Calculated properties

r2SCAN+D3(BJ) run on Mo3WS4Se4 (P1, no. 1) finished: E_f = -0.89 eV/atom
DFT-r2SCAN run on ScAuSi (F-43m, no. 216) finished: E_f = -0.75 eV/atom
DFT-r2SCAN run on Cu3TaSe2STe (Cm, no. 8) finished: E_f = -0.57 eV/atom
rSCAN run on SrIrAs (P6_3/mmc, no. 194) finished: E_f = -0.78 eV/atom
DFT-r2SCAN run on PbPdPt2O6 (Cmmm, no. 65) finished: E_f = -0.74 eV/atom
PET-OMAD-S (machine-learned potential) run on TiNb2CN2 (P-3m1) finished: E_f = -1.27 eV/atom
DFT-r2SCAN run on K2Mg3PbP4 (C222) finished: E_f = -0.54 eV/atom
PET-OMAD-S (machine-learned potential) run on Ga5PAs3Sb (R3m, no. 160) finished: E_f = -0.26 eV/atom
DFT-HSE06 run on TiNbRu3Al (Amm2) finished: E_f = -0.90 eV/atom
r2SCAN+D3(BJ) run on Sc2ZnSiO6 (R3) finished: E_f = -3.11 eV/atom
BEEF-vdW run on tetragonal perovskite CsSrCl3 finished: E_f = -2.52 eV/atom
DFT-HSE06 run on LiZnAs (R-3m, no. 166) (remark: doubtful: it includes the strain energy of another functional's geometry) finished: E_f = -0.47 eV/atom
DFT-r2SCAN run on Ni2PdO4 (Cmmm, no. 65) finished: E_f = -0.87 eV/atom
DFT-r2SCAN run on In3Ga3P5Bi (Cm, no. 8) finished: E_f = -0.30 eV/atom
optB88-vdW run on TaMoIr2 (I-4m2) (remark: doubtful: it includes the strain energy of another functional's geometry) finished: E_f = -0.36 eV/atom
DFT-PBEsol run on Ta4Nb2V (Cmmm, no. 65) finished: E_f = 0.09 eV/atom